Relaxed structures from a DFT study of interstitial O near the interface of orthorhombic Hf0.5Zr0.5O2(100) on amorphous SiO2

They can include metastable forms and reference structures, such as a clean host or a free molecule. Learned potentials proposed many of the starting structures, and made any amorphous part.

A periodic cell (Hf50O349Si74Zr50, charge -2), relaxed in HSE06:
523
Lattice="11.3553 11.343 0 -11.2586 11.343 0 0 0 25.8547" pbc="T T T"
O -2.654 5.884 -0.001
O -1.613 7.97 0.038
O -0.086 10.234 0.045
O -1.56 19.328 0.021
O 2.884 6 0.148
O -4.502 12.403 0.148
O -0.048 21.587 0.068
O 4.949 7.656 0.239
O 7.273 8.852 0.25
O 6.802 12.4 0.209
O 2.935 17.341 0.162
O 0.361 6.778 0.328
O -6.346 7.64 0.254
O -4.034 8.835 0.269
O -1.929 13.224 0.273
O 9.369 13.237 0.306
O 0.41 18.134 0.307
O -8.851 10.924 0.394
O 2.466 10.928 0.381
O -6.34 15.495 0.377
O 4.943 15.467 0.428
Zr -2.132 15.468 0.945
Zr -2.181 4.12 0.992
Hf 1.111 4.985 1.012
Zr -8.855 13.166 0.99
Zr 2.465 13.176 0.963
Hf 1.148 16.329 0.975
Hf -7.738 9.306 1.101
Hf 3.562 9.305 1.096
Zr -0.006 8.584 1.217
Zr 0.046 19.928 1.223
Zr 4.645 5.841 1.302
Zr -4.465 10.696 1.282
Zr 6.844 10.676 1.315
Hf -5.347 14.132 1.337
Zr 4.7 17.176 1.318
Hf -3.079 7.387 1.427
Hf -0.787 11.932 1.43
Hf 5.961 14.122 1.396
Hf -3.028 18.74 1.398
Hf 10.512 11.943 1.463
O -2.51 10.736 1.738
O 8.8 10.754 1.762
O 4.29 12.95 1.792
O -7.015 12.971 1.788
O -0.336 15.054 1.832
O -0.386 3.708 1.874
O -4.712 6.188 1.885
O 1.864 8.453 1.901
O -4.665 17.553 1.851
O 1.918 19.804 1.899
O -5.974 10.086 2.418
O 5.317 10.078 2.42
O 0.994 12.42 2.445
O -3.575 14.669 2.39
O 0.933 1.08 2.475
O 2.011 3.386 2.479
O 2.071 14.743 2.45
O 7.742 14.661 2.459
O -2.417 5.606 2.614
O 3.165 5.568 2.626
O -1.394 7.921 2.577
O -2.364 16.952 2.567
O -1.354 19.27 2.563
O -7.15 7.918 2.682
O 4.157 7.896 2.666
O -0.273 10.225 2.687
O -4.78 12.362 2.707
O 3.253 16.925 2.666
O -0.228 21.569 2.709
O 6.518 12.358 2.774
O 0.699 6.147 2.943
O 7.488 8.715 2.932
O 0.761 17.503 2.912
O -3.813 8.674 2.975
O -8.28 10.746 3.032
O 3.025 10.725 3.016
O -5.978 15.41 2.967
O 5.347 15.386 3.017
O -1.51 1.63 3.12
O -1.455 12.975 3.065
Zr 2.431 7.319 3.634
Zr 4.64 11.844 3.637
Zr -6.644 11.86 3.627
Zr 0.315 14.183 3.612
Zr -4.195 16.46 3.635
Zr 2.476 18.672 3.645
Zr 0.253 2.837 3.658
Zr -4.243 5.112 3.684
Zr -2.032 9.681 3.735
Zr 9.275 9.688 3.744
Hf 3.428 4.074 4.02
Hf -5.65 8.591 3.989
Hf 5.661 8.588 3.971
Hf -10.039 10.874 4.005
Hf 1.269 10.869 3.984
Hf -3.301 13.154 3.983
Hf 3.484 15.419 4.037
Hf -0.94 17.638 4.016
Hf -0.997 6.294 4.051
Hf 8.002 13.156 4.052
O -0.949 4.242 4.546
O -5.466 6.535 4.482
O 5.851 6.539 4.45
O 1.279 8.788 4.509
O -3.201 11.1 4.506
O 8.128 11.108 4.544
O -7.733 13.338 4.471
O 3.582 13.334 4.474
O -0.884 15.588 4.488
O 1.315 20.143 4.51
O 0.52 1.273 5.043
O -6.233 10.348 5.045
O 5.081 10.343 5.039
O 0.579 12.614 5.003
O -3.958 14.89 4.986
O -1.67 19.426 5.043
O 2.767 5.811 5.108
O -1.725 8.085 5.067
O 7.357 14.903 5.078
O 2.816 17.157 5.123
O -2.819 5.816 5.245
O -0.565 10.351 5.246
O 1.748 14.883 5.236
O -2.767 17.146 5.189
O 1.704 3.542 5.272
O -7.348 8.082 5.28
O 3.966 8.081 5.267
O -5.079 12.639 5.274
O -0.534 21.713 5.293
O 6.266 12.632 5.369
O 7.004 8.83 5.62
O 0.22 6.533 5.725
O -4.333 8.822 5.675
O -8.808 11.102 5.713
O 2.511 11.09 5.699
O -2.058 13.362 5.663
O -6.561 15.618 5.691
O 4.748 15.606 5.719
O 0.262 17.877 5.69
O 9.238 13.371 5.762
Zr -2.19 4.074 6.335
Zr 4.584 6.346 6.288
Zr 0.099 8.622 6.283
Zr -4.445 10.908 6.28
Zr 6.874 10.878 6.298
Zr -8.935 13.133 6.314
Zr 2.373 13.142 6.312
Zr -2.139 15.402 6.27
Zr 4.625 17.69 6.301
Zr 0.124 19.973 6.304
Hf -3.182 7.433 6.613
Hf -7.645 9.698 6.647
Hf 3.671 9.688 6.631
Hf -0.873 11.968 6.565
Hf -5.408 14.216 6.621
Hf -3.119 18.751 6.566
Hf 1.395 5.138 6.695
Hf 10.411 11.967 6.655
Hf 5.902 14.22 6.697
Hf 1.416 16.47 6.667
O -4.876 6.249 7.114
O -2.611 10.813 7.135
O -0.311 15.349 7.14
O -4.83 17.576 7.074
O 1.981 19.949 7.136
O -0.337 4.012 7.186
O 1.944 8.589 7.152
O 8.666 10.854 7.221
O -7.118 13.096 7.204
O 4.189 13.097 7.224
O 0.832 1.155 7.605
O -1.393 7.946 7.637
O 0.904 12.429 7.552
O -3.656 14.782 7.58
O -1.37 19.301 7.616
O 3.163 5.7 7.69
O -5.876 10.247 7.69
O 5.438 10.238 7.671
O 7.67 14.795 7.731
O 3.204 17.005 7.689
O -0.26 10.208 7.806
O -2.471 17.028 7.82
O -2.527 5.696 7.858
O -7.027 7.995 7.872
O 4.298 7.99 7.862
O -4.706 12.49 7.857
O -0.246 21.57 7.852
O 2.017 3.435 8.026
O 6.576 12.517 8.013
O 2.005 14.742 7.96
O 7.507 8.543 8.212
O -1.479 13.125 8.217
O -3.775 8.568 8.334
O 0.833 17.682 8.289
O -1.526 1.828 8.401
O 0.785 6.291 8.359
O -8.236 10.849 8.367
O 3.12 10.813 8.391
O -6.022 15.299 8.429
O 5.295 15.331 8.427
Zr -4.373 5.244 8.92
Zr 2.542 7.43 8.906
Zr -2.064 9.744 8.871
Zr -4.293 16.559 8.893
Zr 2.563 18.792 8.884
Zr 0.175 2.915 8.971
Zr 9.129 9.719 8.955
Zr -6.445 12.004 8.983
Zr 4.846 11.971 9.035
Zr 0.133 14.212 8.971
Hf -10.089 10.834 9.147
Hf 1.253 10.81 9.122
Hf -1.077 6.437 9.188
Hf -1.007 17.749 9.157
Hf -5.605 8.733 9.32
Hf 5.734 8.699 9.268
Hf -3.296 13.268 9.258
Hf 7.976 13.301 9.39
Hf 3.46 15.378 9.356
Hf 3.497 4.008 9.463
O -5.594 6.643 9.69
O 5.743 6.629 9.717
O 1.238 8.761 9.665
O 1.295 20.134 9.659
O -0.963 4.403 9.835
O -0.795 15.8 9.778
O -2.902 11.281 9.941
O 8.416 11.372 10.006
O 0.76 12.556 10.043
O -7.696 13.324 10.046
O 3.631 13.322 10.006
O 0.629 1.247 10.11
O -3.766 15.042 10.12
O -1.687 8.177 10.232
O 2.782 17.181 10.242
O -1.567 19.477 10.2
O 2.788 5.825 10.31
O -0.54 10.388 10.346
O 5.255 10.436 10.302
O -6.224 10.468 10.302
O -2.889 6.011 10.4
O -4.992 12.698 10.429
O 7.346 15.089 10.425
O -2.829 17.341 10.4
O -0.533 21.715 10.373
O -7.415 8.213 10.547
O 3.909 8.215 10.539
O 7.348 9.075 10.631
O 1.652 3.557 10.744
O 6.262 12.811 10.656
O -1.73 13.579 10.725
O 1.701 14.884 10.654
O -4.269 9.034 10.937
O 0.03 6.572 11.024
O 0.122 17.957 11.003
O -2.093 2.3 11.105
O -9.093 10.866 11.095
O 2.288 10.877 11.106
O 4.711 15.681 11.054
O -6.432 15.746 11.202
Zr 0.119 8.691 11.443
Zr 0.219 20.04 11.447
Zr -2.272 4.334 11.495
Zr 4.483 6.468 11.516
Zr -9.102 12.899 11.536
Zr 2.218 12.936 11.489
Zr -2.242 15.55 11.506
Zr 4.489 17.778 11.452
Hf -1.275 11.805 11.588
Hf 10.032 11.81 11.615
Zr -4.593 11.081 11.663
Hf -2.953 18.92 11.724
Hf -3.093 7.611 11.823
Zr 6.79 10.828 11.84
Hf 1.271 16.615 11.838
Hf 1.249 5.306 11.902
O -4.93 6.444 12.146
Hf 5.948 14.401 12.098
O 6.388 6.817 12.198
O 1.798 8.262 12.31
Hf -7.936 9.616 12.33
O 1.897 19.68 12.319
Hf 3.283 9.569 12.362
O -0.472 4.055 12.535
O -0.385 15.383 12.5
O 0.234 1.52 12.601
O -2.872 11.303 12.556
O 8.458 11.377 12.638
O 0.311 12.867 12.569
O -3.343 14.505 12.645
Hf -5.313 14.697 12.662
O 3.033 17.208 12.824
O 3.044 5.862 12.923
O -1.439 8.226 12.878
O -0.369 10.364 12.926
O -1.393 19.521 12.893
O -0.368 21.697 12.94
O -2.545 5.861 12.993
O -7.922 12.152 12.991
O 3.451 12.437 13.003
O -2.708 17.173 13.025
O 7.146 9.02 13.072
O -6.099 10.437 13.132
O 5.059 10.505 13.126
O -5.307 12.693 13.093
O -6.701 7.792 13.183
O 4.542 7.984 13.195
O 6.101 12.673 13.183
O 7.491 15.203 13.216
O 1.916 14.674 13.277
Si 0.171 2.89 13.428
O 1.763 3.297 13.436
Si 0.311 14.246 13.389
Si 6.124 7.859 13.485
O -4.018 8.332 13.53
Si -5.212 7.299 13.562
O 4.563 14.806 13.583
O 0.795 5.923 13.792
Si -6.533 11.888 13.794
Si 4.78 11.968 13.801
O -6.995 14.545 13.769
O 0.827 17.254 13.753
Si -1.007 9.332 14.007
Si -0.957 20.636 14.017
Si -3.522 5.205 14.128
O -4.871 15.987 14.095
O -8.583 9.884 14.218
O 2.609 9.939 14.214
Si 2.297 17.516 14.31
Si 2.259 6.173 14.379
Si 3.187 14.902 14.375
Si -3.67 17.005 14.351
Si 2.96 3.494 14.591
O -4.843 6.074 14.602
O 6.792 7.079 14.734
O -0.478 2.669 14.846
O 0.245 8.765 14.844
O -0.233 14.045 14.846
O 0.331 20.121 14.824
O 9.156 9.554 15.139
O -2.147 9.657 15.116
O 2.499 7.505 15.235
Si 1.811 8.979 15.212
O 2.92 16.284 15.161
O 2.538 18.815 15.218
Si 1.903 20.308 15.188
O 2.771 4.93 15.292
O -6.57 12.072 15.423
O 4.75 12.082 15.436
O -2.655 5.029 15.482
O 2.859 13.765 15.492
O -2.73 16.665 15.624
O -8.549 13.708 15.721
O 0.33 0.361 15.983
O 0.369 11.664 15.99
Si -0.358 1.796 16.195
Si -0.22 13.148 16.177
O -1.864 7.408 16.447
Si -7.204 13.182 16.445
Si 4.086 13.233 16.386
Si -2.159 8.998 16.609
O -1.772 12.968 16.579
O -6.258 14.507 16.616
O 5.039 14.55 16.563
Si -1.964 5.823 16.718
O 1.71 9.579 16.739
O 9.474 12.892 16.666
O -1.639 18.809 16.693
Si -2.049 20.369 16.685
O 1.797 20.941 16.702
Si -1.865 17.227 16.854
O -0.565 5.087 17.072
O -0.506 16.367 17.052
Si 0.475 10.532 17.163
Si 0.593 21.918 17.151
O 0.428 2.695 17.282
O 0.567 14.01 17.297
O 7.477 14.44 17.342
O -3.583 9.19 17.421
O -0.935 9.731 17.397
O -3.783 14.419 17.351
O -0.844 21.186 17.406
O 7.771 9.226 17.463
Si -5.233 14.944 17.783
Si 6.023 14.964 17.768
O 3.664 12.786 17.894
Si -2.565 13.523 17.861
Si 8.672 13.539 17.901
O -7.535 12.694 17.962
Si -0.305 3.866 18.116
O -2.749 5.611 18.097
Si -0.201 15.174 18.115
O -5.14 16.522 18.17
O 6.077 16.538 18.167
O -2.577 16.952 18.268
O -10.418 11.388 18.516
O 0.748 11.378 18.522
O -1.648 3.152 18.711
O -3.129 12.263 18.682
O -1.531 14.438 18.715
O 8.054 12.341 18.773
Si -4.273 8.948 18.896
Si 7.058 8.957 18.92
Si -4.03 5.844 19.009
O -5.691 14.135 19.107
O 5.549 14.133 19.067
Si -3.934 17.182 19.067
O -5.881 9.092 19.212
O 5.445 9.105 19.208
O 0.597 4.349 19.339
O -4.043 7.414 19.299
O 7.271 7.418 19.308
O 0.691 15.697 19.331
Si -6.968 13.198 19.407
Si 4.252 13.221 19.356
O 1.271 6.896 19.702
O 1.305 18.261 19.688
O -3.545 9.97 19.912
O 7.782 9.979 19.945
O 0.567 9.376 20.032
Si 0.28 10.947 20.006
Si -2.83 11.409 20.01
Si 8.49 11.423 20.022
O 0.604 20.743 20.041
Si 0.366 22.321 19.971
O 10.067 11.273 20.058
O 4.724 11.906 20.142
O -1.271 11.206 20.232
O -6.474 11.91 20.218
O -3.888 5.087 20.42
Si 1.12 5.434 20.381
O -8.241 8.723 20.439
O 3.074 8.712 20.443
O -7.956 13.991 20.434
O 3.299 14.019 20.411
Si 1.2 16.794 20.367
O -3.841 16.445 20.491
Si 1.532 8.235 20.576
Si -6.639 8.802 20.639
Si 4.678 8.815 20.629
Si 1.571 19.595 20.568
O 2.575 5.062 20.93
O 2.677 16.461 20.897
O -10.296 11.775 21.175
O 1.046 11.756 21.154
O 8.083 12.203 21.35
O -3.355 12.261 21.251
O -6.231 15.747 21.267
O 5.105 15.687 21.266
O -6.116 7.455 21.373
O 5.208 7.476 21.371
Si 3.581 15.262 21.447
Si 3.53 3.902 21.468
O 0.149 5.541 21.675
O -6.281 9.932 21.744
O 5.035 9.968 21.712
Si 4.722 11.539 21.722
Si 6.617 15.963 21.708
O 0.243 16.876 21.673
Si -6.571 11.508 21.784
Si -4.725 15.978 21.751
O 1.008 7.965 22.088
O 1.065 19.316 22.083
O 7.287 14.607 22.249
O -4.108 14.601 22.3
O -8.015 11.783 22.383
O 3.308 11.809 22.389
O 5.798 12.423 22.537
Si -4.047 13.007 22.465
Si 7.295 13.016 22.461
Si -9.586 11.994 22.595
Si 1.731 11.992 22.582
O -5.514 12.362 22.656
O -4.801 5.776 22.841
Si 0.429 6.639 22.843
Si 0.5 17.986 22.835
Si -5.834 7.026 22.914
Si 5.458 7.05 22.917
O -4.783 17.131 22.886
O 3.342 15.032 23.034
O 3.321 3.669 23.061
O 1.363 2.123 23.191
O 1.401 13.461 23.173
O 4.074 6.717 23.654
O -0.917 6.759 23.715
O -10.075 10.909 23.703
O 1.248 10.9 23.685
O 4.154 18.021 23.675
O -0.856 18.116 23.691
O 1.614 6.25 23.847
O -5.126 8.217 23.772
O 6.163 8.25 23.763
O -3.136 12.752 23.779
O 8.119 12.768 23.829
O 1.681 17.605 23.846
Si 2.511 14.19 24.149
Si 2.474 2.842 24.176
Si 2.82 6.963 24.68
Si 2.892 18.299 24.687
O -7.974 13.069 24.991
O 3.335 13.084 24.965
O 2.662 8.485 25.187
O 2.744 19.824 25.185
Si -1.105 6.43 25.309
Si -5.417 8.668 25.281
Si 5.88 8.691 25.275
Si -10.161 11.087 25.292
Si 1.16 11.078 25.275
Si -3.306 13.244 25.285
Si 7.98 13.253 25.335
Si -1.055 17.792 25.283
O 1.861 3.57 25.54
O 1.897 14.919 25.509
O -0.561 16.154 25.536
O -0.612 4.796 25.574
O -3.796 14.745 25.627
O -6.083 10.095 25.658
O 5.216 10.111 25.669
O 7.489 14.749 25.693
O 0.587 1.206 25.807
O 0.646 12.543 25.783
O -2.604 17.242 25.817
